Compound  Symmetry  Functional  dip position in the reflection spectrum [nm]  Reflectance at the dip minimum [%]
hexagonal C2 Cu1 Nb4 S1  P-6m2, hexagonal  r2SCAN  490  46
MnCo2  Cmcm  r2SCAN  460  51
hexagonal B2 Ca1 La1 Pt8  P6/mmm, hexagonal  r2SCAN  480  52
tetragonal Mg2 Pd9 Sc1  P4/mmm, tetragonal  r2SCAN  680  49
hexagonal Hf6 P1 Sn2  P-62m, hexagonal  r2SCAN  400  41
hexagonal Al3 Sn2 Y3 Zn1  P-62m, hexagonal  r2SCAN  430  55
tetragonal Al8 Cu4 Ho1  I4/mmm, tetragonal  r2SCAN  650  63
tetragonal Cs1 Cu4 S3  P4/mmm, tetragonal  r2SCAN  720  9